Calculated properties

Crystal; Symmetry; System; Functional; Remark; Substitution energy E_sub [eV]
trigonal CrCdRbCl6; #149; Mn_Cr, site fraction 1/6; GAM; doubtful: it includes the strain energy of another functional's geometry; 0.38